First-principles data

sublimation Ir2(cod)2(OEt)2(s) → Ir2(cod)2(OEt)2(g), molecular crystal in the P2/c structure, primitive cell of 2 formula units
functional: rev-vdW-DF2
remark: this method missed its lab check on differences between like compounds; this functional's sublimation energies depend on the pseudopotentials
sublimation energy at 0 K without ZPE: 150.7 kJ mol⁻¹
sublimation enthalpy at 298 K, estimated as the static lattice energy magnitude minus 2RT: 145.8 kJ mol⁻¹
energy required to separate the crystal into isolated molecules frozen at their crystal geometry: 154.3 kJ mol⁻¹
energy change upon gas-phase geometry optimization of a molecule extracted from the crystal: -3.5 kJ mol⁻¹

solid Ni(C13H15)2 (C13H15 has SMILES CC(C)(C)[c-]1ccc2ccccc21), molecular crystal, space group P-1, 2 formula units per primitive cell
functional: rev-vdW-DF2
remark: this method missed its lab check on differences between like compounds; the crystal's structure is less sure, from a coarse mesh; this functional's sublimation energies depend on the pseudopotentials
sublimation energy at 0 K without ZPE: 140.4 kJ mol⁻¹
sublimation enthalpy at 298 K, estimated as the static lattice energy magnitude minus 2RT: 135.4 kJ mol⁻¹
energy required to separate the crystal into isolated molecules frozen at their crystal geometry: 144.1 kJ mol⁻¹
energy change upon gas-phase geometry optimization of a molecule extracted from the crystal: -3.7 kJ mol⁻¹

solid C8H20Sb2 (SMILES C[CH2][Sb]([CH2]C)[Sb]([CH2]C)[CH2]C), molecular crystal in the P$\bar{1}$ structure, primitive cell of 2 formula units
functional: r²SCAN-D4//rev-vdW-DF2
remark: the same calculation in rev-vdW-DF2 missed its lab check on differences between like compounds; the crystal's bond lengths may be wrong, to judge by measurements
sublimation energy at 0 K without ZPE: 101.7 kJ mol⁻¹
enthalpy of sublimation at 298 K: 98.1 kJ mol⁻¹
dispersion component (D4) of the static energy of sublimation: 57.8 kJ mol⁻¹

sublimation of solid SnCl$_2$ to gaseous SnCl$_2$, chain structure, space group Pnma, 4 formula units per primitive cell
functional: PBE0-D4//rev-vdW-DF2
remark: the same calculation in rev-vdW-DF2 missed its lab check on differences between like compounds
sublimation energy at 0 K without ZPE: 141.0 kJ mol⁻¹
enthalpy of sublimation at 298 K: 136.3 kJ mol⁻¹
dispersion component (D4) of the static energy of sublimation: 68.4 kJ mol⁻¹